Calculated properties

r2SCAN, quasi-harmonic to first order run on TiNiIr2 in P4/mmm finished: α_V/3 at 300 K (r2SCAN) = 7.6 ppm/°C, r2SCAN average linear TEC in the range 300–1000 K = 8.1 ppm/°C, thermodynamic Gruneisen parameter γ_th at T = 300 K from the r2SCAN meta-GGA = 2.15, r2SCAN thermal pressure coefficient at 300 K = 6.29 MPa/K
HSE06 run on Li2CaSiO4 in I-42m finished: computed energy gap = 7.3 eV
r2SCAN run on NaGdO2 in I41/amd finished: ρ = 6.22 g/cc, formation energy with respect to competing phases = -117 meV per atom, cohesive energy per atom = 5.65 eV per atom
r2SCAN run on MgFeIr (121) surface in Imma finished: work function = 4.2 eV
HSE06 run on Cd5SeS4 in R3m finished: HSE06 hole complexity factor = 1.7, smallest principal hole effective mass (HSE06) = 0.42 m_e, min[E_VB1(k) − E_VB2(k)] for the top two valence bands near the VBM (HSE06) = 0.20 eV, assured hole complexity factor calculated with the HSE06 hybrid functional = 1.7, assured DOS mass m_d* for holes from HSE06 = 0.90 m_e
r2SCAN run on Ag16In15AlSe16S16 (100) surface in C2 (remark: perhaps lowered by a distortion) finished: surface energy = 0.5 J m-2
r2SCAN run on SnGeSi2 in I-42d finished: ρ = 4.26 g/cc, formation energy with respect to competing phases = 100 meV per atom, cohesive energy per atom = 4.01 eV per atom
r2SCAN run on La15Ni20P20O10N in I4/m, spin polarization neglected finished: ρ = 6.32 g/cc, cohesive energy per atom = 5.52 eV per atom, electronic DOS g(E_F) = 0.367 per eV per atom
r2SCAN run on Zr2Ti3Ge4 (20-1) surface in P21/c finished: work function = 4.0 eV
HSE06, as a correction to r2SCAN+rVV10 run on zinc-blende ZnPo (110) surface finished: ionisation energy calculated with HSE06 = 5.06 eV, electron affinity χ of the lowest-energy surface calculated with HSE06 = 4.53 eV
r2SCANh run on Sr2RhTaO6 in I4/m finished: magnetic moment per atom = 0.0 μ_B/atom
r2SCAN+rVV10 run on antiperovskite Yb3SnO (110) surface finished: work function = 3.5 eV
r2SCAN+rVV10 run on Ba5Bi2O2 in P4/mmm finished: bulk elastic modulus = 40 GPa
r2SCAN run on Ca5Ni17Ge8 in Amm2 finished: average formation energy E_f for a vacancy set = 1.01 eV
r2SCAN run on Gd3SbO7 in Cmcm finished: particle elongation (Gibbs–Wulff construction) = 1.19, degree of flatness of the equilibrium particle shape = 1.12, percentage area of the main crystallographic form in the equilibrium habit = 56 %, ⟨γ⟩_Wulff = 1.182 J m-2, ΔE_f (5 nm particle) = -3.017 eV per atom, particle sphericity from the Wulff construction = 0.87
r2SCAN+D4 run on GaSiSe in R3m finished: ρ = 4.17 g/cc, electronic DOS g(E_F) = 0.174 per eV per atom
r2SCAN run on Y5ThN6 in C2/m, neutral nitrogen vacancy defect (VN) finished: M_tot(with vacancy) − M_tot(pristine) = 0.00 μ_B
r2SCAN+rVV10 run on Hf4Cd2N (111) surface in Fd-3m finished: surface energy = 1.8 J m-2
r2SCAN run on Ti6CN3 (20-1) surface in P21/m finished: r²SCAN adsorption energy of F = -2.782 eV
r2SCAN+rVV10 run on In4SbTe3 in I4/mmm, neutral indium vacancy defect (VIn), In-rich regime finished: defect formation enthalpy ΔH_f = 0.5 eV
r2SCANh run on Mg8Al16Ge8PN31 in Cm finished: computed band gap in the presence of spin-orbit coupling = 3.54 eV, ρ = 3.87 g/cc, formation energy with respect to competing phases = 107 meV per atom
r2SCAN run on NdMgHg in P-62m, (20-21) surface finished: surface energy = 1.0 J m-2
r2SCAN run on Cs2Mo3O10 in C2/c finished: ρ = 4.05 g/cc, formation energy with respect to competing phases = -8 meV per atom, cohesive energy per atom = 5.33 eV per atom
evGW0 from r2SCAN run on AuPO4 in C2/c finished: E_g^dir (evGW₀) = 4.65 eV